Calculated properties

triclinic Fe2SrP4O14 in P-1, FM spin arrangement
functional: LDA+U
total magnetic moment per atom: 0.5 Bohr magnetons per atom

HgCdSTe in R3m, on the lattice of HgZnSTe
functional: PBE
density of states within about 0.2 eV of the Fermi energy: 0.040 states/eV per atom

trigonal Ga2PAs in P3m1
functional: PET-OMAD-S (machine-learned potential)
ΔE_f: -0.3 eV/atom

zinc-blende GaN, +1.6% biaxial strain parallel to (001)
functional: PBEsol
theoretical density: 6.033 g/cm³
mean nearest-neighbor separation: 1.957 Å
shortest Ga–neighbor distance in the first coordination shell: 1.957 Å
longest Ga–neighbour distance in the first coordination sphere: 1.957 Å
(001) out-of-plane strain: -1.777 %
observed: unstrained GaN (zincblende, F-43m): density = 6.08 g/cm³

orthorhombic Sn6Ni6Nd in Cmcm
functional: PBE
lattice constant a: 8.691 Å
lattice parameter b: 18.92 Å
c: 5.462 Å

rhombohedral Mo2V2O11 in R-3m, -0.5% axial strain in the [0001] direction
functional: r2SCAN+D3(BJ)-ATM
calculated minimum direct band gap: 0.936 eV

trigonal MgSnSeTe in P3m1, cell parameters taken from PbMgSeTe
functional: r²SCAN
electron effective mass m*: 0.38 m₀

ScInN2 in P4/mmm
functional: PBEsol
volume: 12 Å³ per atom

hexagonal AlRu3HfN3 in P-6m2
functional: PBEsol
density of states within about 0.4 eV of the Fermi energy: 0.435 states/eV per atom

monoclinic MoWS2Se2 in Pm
functional: LDA
orientationally averaged effective hole mass (harmonic average): 0.759 m₀

orthorhombic SnZrSr2O6 in Amm2
functional: PBEsol
theoretical density: 5.812 g/cm³
mean nearest-neighbor separation: 2.179 Å
lattice constant a: 8.147 Å
lattice parameter b: 5.805 Å
c: 5.813 Å
average distance from the Sn site to its 4 nearest neighbors: 2.030 Å

W2TaSi6 in Fmmm
functional: PBE
theoretical density: 9.414 g/cm³
mean nearest-neighbor separation: 2.639 Å
lattice constant a: 4.599 Å
lattice parameter b: 7.976 Å
c: 13.79 Å
average distance from the Ta site to its 10 nearest neighbors: 2.659 Å

Ca3TiCAs2 in P-6m2, at 1 GPa
functional: r²SCAN
remark: not the ground state
calculated E_g: 0.0 eV

orthorhombic NiTi5BSi2 in Amm2, -1% biaxial strain parallel to (001)
functional: WC
density of states within about 0.2 eV of the Fermi energy: 0.942 states/eV per atom
strain-induced change in total energy: 2.287 meV/atom
avg. in-plane stress (+ = tension): -2.913 GPa

Ru3NiSi8 in Cmmm, at 5 GPa
functional: PET-OMAD-S (machine-learned potential)
volume: 14 Å³ per atom

EuPd2Ge2 in P4/nmm
functional: PBE
remark: doubtful
density of states within about 0.2 eV of the Fermi energy: 1.081 states/eV per atom
near-E_F spin polarization: 55.29 %